Calculated properties

compound  space group  case  method  remark  result
intermetallic Mg$_2$Rh  I4/mmm, tetragonal  at the r2SCAN equilibrium geometry  r2SCAN+SOC  -  ρ₀λ product along a (constant mean free path approximation) 15.0 ×10⁻¹⁶ Ω m²; ρ₀λ product along c (constant mean free path approximation) 10.8 ×10⁻¹⁶ Ω m²; ρ×λ figure of merit (constant mean free path, from the isotropic average of the conductivity tensor) 13.2 ×10⁻¹⁶ Ω m²
ε1-Cu3Ge  Pmmn  with the a axis shorter than b  HSE06  not checked against measurements  ρ₀λ product along a (constant mean free path approximation) 8.71 ×10⁻¹⁶ Ω m²; b-axis ρ₀λ figure of merit in the constant-mean-free-path approximation 9.29 ×10⁻¹⁶ Ω m²; ρ₀λ product along c (constant mean free path approximation) 10.8 ×10⁻¹⁶ Ω m²; product of bulk resistivity and electron mean free path, averaged over current directions, with constant mean free path 9.51 ×10⁻¹⁶ Ω m²
tetragonal BaNi$_2$P$_4$  -  at the r2SCAN equilibrium geometry  LAK  -  ρ₀λ product along a (constant mean free path approximation) 19.1 ×10⁻¹⁶ Ω m²; ρ₀λ product along c (constant mean free path approximation) 20.1 ×10⁻¹⁶ Ω m²; ρ×λ figure of merit (constant mean free path, from the isotropic average of the conductivity tensor) 19.5 ×10⁻¹⁶ Ω m²
intermetallic Mg$_3$Ru$_2$  P4$_1$32, cubic  at the r2SCAN equilibrium geometry  HSE06  -  product of bulk resistivity and electron mean free path, ρ₀λ, for constant mean free path 32.0 ×10⁻¹⁶ Ω m²
MnP-type PtSi  -  structure optimized with r2SCAN, axes chosen so that c > a > b  r2SCAN  the lattice has imaginary phonons at 295 K in one or more functionals  ρ₀λ product along a (constant mean free path approximation) 15.3 ×10⁻¹⁶ Ω m²; b-axis ρ₀λ figure of merit in the constant-mean-free-path approximation 17.1 ×10⁻¹⁶ Ω m²; ρ₀λ product along c (constant mean free path approximation) 18.8 ×10⁻¹⁶ Ω m²; ρ×λ figure of merit (constant mean free path, from the isotropic average of the conductivity tensor) 16.9 ×10⁻¹⁶ Ω m²
CaIr2B2  Fddd  r2SCAN structure, axes a < b < c  LAK  -  ρ₀λ product along a (constant mean free path approximation) 49.6 ×10⁻¹⁶ Ω m²; b-axis ρ₀λ figure of merit in the constant-mean-free-path approximation 27.6 ×10⁻¹⁶ Ω m²; ρ₀λ product along c (constant mean free path approximation) 61.2 ×10⁻¹⁶ Ω m²; ρ×λ figure of merit (constant mean free path, from the isotropic average of the conductivity tensor) 41.2 ×10⁻¹⁶ Ω m²
intermetallic Cu$_2$Al$_3$  P$\bar{3}$m1, trigonal  -  HSE06  not checked against measurements  ρ₀λ product along a (constant mean free path approximation) 13.1 ×10⁻¹⁶ Ω m²; ρ₀λ product along c (constant mean free path approximation) 15.0 ×10⁻¹⁶ Ω m²; product of bulk resistivity and electron mean free path, averaged over current directions, with constant mean free path 13.7 ×10⁻¹⁶ Ω m²
CrB-type HfAl  -  -  r2SCAN+SOC  not checked against measurements  ρ₀λ product along a (constant mean free path approximation) 7.09 ×10⁻¹⁶ Ω m²; b-axis ρ₀λ figure of merit in the constant-mean-free-path approximation 21.6 ×10⁻¹⁶ Ω m²; ρ₀λ product along c (constant mean free path approximation) 20.7 ×10⁻¹⁶ Ω m²; product of bulk resistivity and electron mean free path, averaged over current directions, with constant mean free path 12.7 ×10⁻¹⁶ Ω m²
intermetallic LiRh$_3$  Imm2, orthorhombic  r2SCAN-relaxed structure, a < c < b  LAK  -  ρ₀λ product along a (constant mean free path approximation) 4.62 ×10⁻¹⁶ Ω m²; b-axis ρ₀λ figure of merit in the constant-mean-free-path approximation 10.4 ×10⁻¹⁶ Ω m²; ρ₀λ product along c (constant mean free path approximation) 6.67 ×10⁻¹⁶ Ω m²; ρ×λ figure of merit (constant mean free path, from the isotropic average of the conductivity tensor) 6.49 ×10⁻¹⁶ Ω m²
RuSn2  I4/mcm  r2SCAN structure  PBEsol  -  ρ₀λ product along a (constant mean free path approximation) 9.71 ×10⁻¹⁶ Ω m²; ρ₀λ product along c (constant mean free path approximation) 13.4 ×10⁻¹⁶ Ω m²; ρ×λ figure of merit (constant mean free path, from the isotropic average of the conductivity tensor) 10.7 ×10⁻¹⁶ Ω m²
Heusler YPd$_2$Pb  -  at the r2SCAN equilibrium geometry  PBEsol  the lattice has imaginary phonons at 295 K in one or more functionals  product of bulk resistivity and electron mean free path, ρ₀λ, for constant mean free path 13.1 ×10⁻¹⁶ Ω m²
intermetallic LaPdGa$_6$  P4/mmm, tetragonal  at the r2SCAN equilibrium geometry  PBEsol  -  ρ₀λ product along a (constant mean free path approximation) 13.9 ×10⁻¹⁶ Ω m²; ρ₀λ product along c (constant mean free path approximation) 29.0 ×10⁻¹⁶ Ω m²; ρ×λ figure of merit (constant mean free path, from the isotropic average of the conductivity tensor) 16.8 ×10⁻¹⁶ Ω m²
intermetallic CaPtCd  Pnma, orthorhombic  structure optimized with r2SCAN, axes chosen so that c > a > b  PBEsol  -  ρ₀λ product along a (constant mean free path approximation) 19.2 ×10⁻¹⁶ Ω m²; b-axis ρ₀λ figure of merit in the constant-mean-free-path approximation 16.8 ×10⁻¹⁶ Ω m²; ρ₀λ product along c (constant mean free path approximation) 16.6 ×10⁻¹⁶ Ω m²; ρ×λ figure of merit (constant mean free path, from the isotropic average of the conductivity tensor) 17.4 ×10⁻¹⁶ Ω m²
CaAg2Ge2  I4/mmm  -  PBEsol  not checked against measurements  ρ₀λ product along a (constant mean free path approximation) 18.0 ×10⁻¹⁶ Ω m²; ρ₀λ product along c (constant mean free path approximation) 11.4 ×10⁻¹⁶ Ω m²; product of bulk resistivity and electron mean free path, averaged over current directions, with constant mean free path 15.1 ×10⁻¹⁶ Ω m²
Sc$_3$P (scandium phosphide)  Pnma, orthorhombic  r2SCAN-relaxed structure, c < a < b  PBEsol  -  ρ₀λ product along a (constant mean free path approximation) 42.8 ×10⁻¹⁶ Ω m²; b-axis ρ₀λ figure of merit in the constant-mean-free-path approximation 46.6 ×10⁻¹⁶ Ω m²; ρ₀λ product along c (constant mean free path approximation) 53.3 ×10⁻¹⁶ Ω m²; ρ×λ figure of merit (constant mean free path, from the isotropic average of the conductivity tensor) 47.2 ×10⁻¹⁶ Ω m²
HfMoP  P-62m  r2SCAN structure  LAK  -  ρ₀λ product along a (constant mean free path approximation) 40.0 ×10⁻¹⁶ Ω m²; ρ₀λ product along c (constant mean free path approximation) 16.3 ×10⁻¹⁶ Ω m²; ρ×λ figure of merit (constant mean free path, from the isotropic average of the conductivity tensor) 26.9 ×10⁻¹⁶ Ω m²